Simulation summary

alpha-quartz-type boron arsenate, point defect Si_As; r2SCAN with HSE06 band edges (remark: further charges may be stable); unpaired electrons (charge 0): 1; unpaired electrons (charge -1): 0.00
Y4Zr3O12 (P-1), Co on Zr's site, site 1a at 0 0 0; r2SCAN with HSE06 band edges (remark: further charges may be stable); unpaired electrons (charge +2): 3; unpaired electrons (charge -2): 3; unpaired electrons (charge -3): 2
β-thorium tetrachloride, point defect La_Th; r2SCAN+rVV10 with HSE06 band edges (remark: further charges may be stable); unpaired electrons (charge 0): 1; unpaired electrons (charge -1): 0.00
silver bismuth sulfide (R-3m, no. 166), point defect S_Bi; r2SCAN with HSE06 band edges (remark: further charges may be stable); unpaired electrons (charge 0): 1; unpaired electrons (charge -1): 0.00
MgTe2O5 (Pbcn), N on O's site, site 4c at 0 0.44 0.25; r2SCAN with HSE06 band edges (remark: further charges may be stable); unpaired electrons (charge 0): 1; unpaired electrons (charge -1): 0.00
Ga7AlAs8 (F-43m), Al vacancy; r2SCAN with HSE06 band edges; unpaired electrons (charge +1): 0.00; unpaired electrons (charge -1): 0.00; unpaired electrons (charge -2): 1; unpaired electrons (charge -3): 0.00
Sr4Zr3TiO12 (P-1, no. 2), point defect Al_Ti; r2SCAN with HSE06 band edges (remark: further charges may be stable); unpaired electrons (charge +1): 0.00; unpaired electrons (charge 0): 1; unpaired electrons (charge -1): 0.00
calcium peroxide (C2/c, no. 15), point defect H_i; r2SCAN with HSE06 band edges (remark: further charges may be stable); unpaired electrons (charge 0): 1; unpaired electrons (charge -1): 0.00
Ba3MgSb2O9 (P63/mmc, no. 194), point defect Si_Sb; r2SCAN with HSE06 band edges (remark: further charges may be stable); unpaired electrons (charge +1): 0.00; unpaired electrons (charge 0): 1; unpaired electrons (charge -1): 0.00
Rb4Mg3H10 (Cmce), Al on Mg's site, site 4a at 0 0 0; r2SCAN with HSE06 band edges (remark: further charges may be stable); unpaired electrons (charge +1): 0.00; unpaired electrons (charge 0): 1
Cu2InAlSe4 (I-42m, no. 121), point defect V_In; r2SCAN with HSE06 band edges (remark: further charges may be stable); unpaired electrons (charge +1): 0.00; unpaired electrons (charge -2): 1; unpaired electrons (charge -3): 0.00
fergusonite yttrium niobate (C2/c, no. 15), point defect W_Nb; r2SCAN with HSE06 band edges; unpaired electrons (charge +1): 0.00; unpaired electrons (charge 0): 1; unpaired electrons (charge -1): 2